Computed values

ZrBeSi [I41md, #109]; PBEsol; PBEsol (∂P/∂T)_V at room temperature: 3.04 MPa/K
Cs3Au3Bi2 [R-3m]; r²SCAN+rVV10; E_f: -0.4 eV/atom
ScPtSn [F-43m]; r2SCAN; E_f: -1.1 eV/atom
Ca2MgNi3N3 [P-62m, #189]; r2SCAN; fully quasi-harmonic mean linear thermal expansivity at room temperature computed with r2SCAN: 6.1 ppm/°C; fraction of the positive contribution to thermal expansion canceled by modes with negative Grüneisen parameters at room temperature (r2SCAN): 21 %
Ca2PbMoO6 [R3, #146]; HSE06; computed E_g: 3.0 eV
Zr5Pb3Se [P63/mcm]; PBEsol; bulk resistivity at room temperature: 52 μΩ·cm
Ta2SiTe2 [R3m, #160]; PBEsol; computed E_g: 0.0 eV
BaPdPtZn2 [I4mm, #107]; LDA; magnetization M: 0.0 μ_B/atom